First-principles data

[r2SCAN+U] triclinic KNp2Cl8 in P-1: occupation n_3p per K atom = 6.0, occupied K 3p band center relative to the Fermi level = -12.68 eV, occupation n_6d per Np atom = 1.9, occupation n_5f per Np atom = 3.9, occupied Np 5f band center relative to the Fermi level = -1.27 eV, occupation n_3p per Cl atom = 5.4
[r2SCAN+rVV10] orthorhombic Ba2CaBi2 in Ibam: absolute value of the nuclear quadrupole coupling constant of calcium = 1.44 MHz, highest Ca NQR frequency = 0.308 MHz, bismuth electric field gradient (Vzz) = 8.36 ×10²¹ V/m², Bi quadrupolar asymmetry parameter ηQ = 0.81, absolute value of the nuclear quadrupole coupling constant of bismuth = 85.3 MHz, highest Bi NQR frequency = 13.4 MHz
[DFT-r2SCAN] trigonal YPd2AgGa2 in P-3m1: volume = 17.9 A^3/atom
[DFT-r2SCAN] orthorhombic Ag4AuBi in Pmma: reflectance at 450 nm = 69 %, reflectance at 550 nm = 70 %, reflectance at 633 nm = 71 %, reflectance at 650 nm = 71 %
[DFT-r2SCAN] Sc3Ti2NbN6 in C2/m: absolute value of the nuclear quadrupole coupling constant of niobium = 8.35 MHz, highest Nb NQR frequency = 1.39 MHz
[DFT-r2SCAN] cubic HfNiIrIn in F-43m: plasma frequency = 1.75 eV, rms Fermi velocity ⟨v_F²⟩^(1/2) = 2.39 ×10⁵ m/s, interconnect figure of merit ρλ = 46.4 ×10⁻¹⁶ Ω m²
[DFT-r2SCAN] monoclinic Nb2Mo2C3 in C2/m: real part of the dielectric constant at a wavelength of 633 nm = 3.9, imaginary relative permittivity (2nk) at 633 nm = 27
[DFT-r2SCAN] PtZn2In in P63/mmc: ε2^inter(0.5 eV) = 38, ε2^inter(0.75 eV) = 26, ε2^inter(1 eV) = 14, ε2^inter(1.25 eV) = 9.7, ε2^inter(1.5 eV) = 14, ε2^inter(2 eV) = 20
[DFT-r2SCAN] Ag12In3Sn in P4/mmm: avg. Bader charge (Ag) = -0.13 e, avg. Bader charge (In) = 0.44 e, avg. Bader charge (Sn) = 0.25 e
[r2SCAN+rVV10] tetragonal Ba2Pt4InBi3 in P-4m2: absolute value of the nuclear quadrupole coupling constant of indium = 40.2 MHz, highest In NQR frequency = 6.71 MHz
[r2SCAN+rVV10] rhombohedral MoTeS in R3m: bulk/shear modulus ratio = 1.53, vl = 3.81 km s⁻¹, shear-wave speed cs = 2.25 km s⁻¹, Debye velocity = 2.50 km s⁻¹, characteristic Debye temperature Θ = 268 K, κ_min = 0.60 W/mK
[r2SCAN+U+rVV10] monoclinic Rb3Cd2FeCl9 in C2/m: cadmium electric field gradient (Vzz) = -1.11 ×10²¹ V/m², Cd quadrupolar asymmetry parameter ηQ = 0.20, iron electric field gradient (Vzz) = 20.1 ×10²¹ V/m², Fe quadrupolar asymmetry parameter ηQ = 0.10
[DFT-r2SCAN] tetragonal Mg2Pt3CuSi4 in P-4m2: lightness in the CIE L*a*b* color space = 82, a* = -1, yellowness (b*) = 15, chroma (C*ab) = 15
[DFT-r2SCAN] hexagonal SmZnGa in P63/mmc: volume = 21.1 A^3/atom
[r2SCAN+U] monoclinic CsUCl4 in C2/c: avg. Bader charge (Cs) = 0.90 e, avg. Bader charge (U) = 2.06 e, avg. Bader charge (Cl) = -0.74 e
[DFT-r2SCAN] orthorhombic Zr4Ni3Ir in Pmm2: volume = 17.1 A^3/atom
[r2SCAN + SOC] rhombohedral Al7Se10 in R32: valence-band spin splitting Δv = 28 meV, SOC-induced conduction-band spin splitting = 13 meV
[DFT-r2SCAN] LaNiAl4Ge2 in R-3m: absolute value of the nuclear quadrupole coupling constant of nickel = 5.61 MHz, highest Ni NQR frequency = 2.80 MHz, germanium electric field gradient (Vzz) = -1.01 ×10²¹ V/m², Ge quadrupolar asymmetry parameter ηQ = 0.00, absolute value of the nuclear quadrupole coupling constant of germanium = 4.80 MHz, highest Ge NQR frequency = 0.800 MHz
[DFT-r2SCAN] orthorhombic CeMgRuRh in Pmmm: bare intraband plasma frequency ħω_p = 4.81 eV, lowest of the three principal unscreened plasma energies = 4.35 eV, lowest plasmon frequency = 12.50 eV, solar absorptance of an opaque sample = 42 %, visible light transmission (VLT) through a 10 nm film = 18 %, hyperbolic bandwidth = 0.00 eV
[r2SCAN+U] Rb2CuClF3 in Aea2: valence band edge splitting ΔEv between spin channels = 0.50 eV, width of the fully spin-polarized energy window above the CBM = 2.43 eV
[DFT-r2SCAN] monoclinic SrPd11Si in C2/m: volume-normalized absorption cross section of a small nanosphere in water (400–700 nm) = 17 μm²/μm³, volume-normalized absorption cross section of a small nanosphere in water (700–1350 nm) = 4.9 μm²/μm³
[GW (G0W0 from r2SCAN)] tetragonal NbSiO4 in I41/amd: computed band gap = 2.39 eV
[DFT-r2SCAN] cubic Ba3Pd4Au4 in I-43m: ⟨V_Bader⟩(Ba) = 27.6 Å³, ⟨V_Bader⟩(Pd) = 19.3 Å³, ⟨V_Bader⟩(Au) = 29.3 Å³
[r2SCAN+U+rVV10] monoclinic CsMgTiI6 in C2: mn* at 2° to the bc-plane normal = 2.9 m_0, effective mass of electrons at an angle of 2° to the crystallographic c axis = 25 m_0, effective mass of electrons along the crystallographic b axis = 43 m_0
[DFT-r2SCAN] hexagonal MgTi4GaC2 in P-6m2: volume-normalized absorption cross section of a small nanosphere in water (400–700 nm) = 15 μm²/μm³, volume-normalized absorption cross section of a small nanosphere in water (700–1350 nm) = 6.7 μm²/μm³
[r2SCAN+U] monoclinic CrNbMoO6 in C2/c: net magnetic moment μ = 0.56 μB per atom
[DFT-r2SCAN] La4FeRu3As4O4 in P-4m2: avg. Bader charge (La) = 2.01 e, avg. Bader charge (Fe) = 0.51 e, avg. Bader charge (Ru) = -0.22 e, avg. Bader charge (As) = -0.62 e, avg. Bader charge (O) = -1.35 e
[DFT-r2SCAN] tetragonal CaScAu2 in P4/mmm: ε2^inter(3 eV) = 7.7, ε2^inter(5 eV) = 4.8
[r2SCAN+rVV10 shifted to the HSE06 gap] trigonal Cs2NaGaCl6 in P-3m1: real part of the refractive index at 589 nm with the electric field perpendicular to c = 1.73, refractive index at 589 nm for light polarized along c = 1.72
[DFT-HSE06] triclinic AlPO4 in P-1: computed band gap = 7.53 eV; vs measured: AlPO4 (phase not stated): optical gap 8.1 eV
[DFT-r2SCAN] rhombohedral Ca4InGa2 in R-3m: avg. Bader charge (Ca) = 1.28 e, avg. Bader charge (In) = -1.03 e, avg. Bader charge (Ga) = -2.04 e
[DFT-HSE06] monoclinic ordered Zr0.5Ti0.5Br2 in Cm: computed Eg^dir = 1.10 eV